[DFT (r2SCAN)] Fe4TaW in F-43m, No. 216: ε2^inter(0.5 eV) = 94, ε2^inter(0.75 eV) = 73, ε2^inter(1 eV) = 57, ε2^inter(1.25 eV) = 40, ε2^inter(1.5 eV) = 31, ε2^inter(2 eV) = 32
[r²SCAN+rVV10] SSb3Te4Y8 in R-3m, No. 166: ε2^inter(0.5 eV) = 25, ε2^inter(0.75 eV) = 24, ε2^inter(1 eV) = 11, ε2^inter(1.25 eV) = 6.0, ε2^inter(1.5 eV) = 4.9, ε2^inter(2 eV) = 5.2
[DFT (r2SCAN)] Ga3RuSc in Pm-3m, No. 221: ε2^inter(0.5 eV) = 37, ε2^inter(0.75 eV) = 24, ε2^inter(1 eV) = 23, ε2^inter(1.25 eV) = 20, ε2^inter(1.5 eV) = 23, ε2^inter(2 eV) = 25
[DFT (r2SCAN)] AgCu3Y4 in Pmmm, No. 47: ε2^inter(3 eV) = 6.1, ε2^inter(5 eV) = 7.6
[DFT (r2SCAN)] CaYMgAl in P4mm: ε2^inter(3 eV) = 11, ε2^inter(5 eV) = 3.7
[r²SCAN+rVV10] BaPdSb in I41md: ε2^inter(0.5 eV) = 25, ε2^inter(0.75 eV) = 19, ε2^inter(1 eV) = 14, ε2^inter(1.25 eV) = 11, ε2^inter(1.5 eV) = 11, ε2^inter(2 eV) = 7.8
[r²SCAN+rVV10] CaLa3Se8Y3 in R-3m, No. 166: ε2^inter(3 eV) = 0.63, ε2^inter(5 eV) = 7.1
[r²SCAN+rVV10] AuFTe2 in Cm, No. 8: ε2^inter(3 eV) = 7.5, ε2^inter(5 eV) = 9.0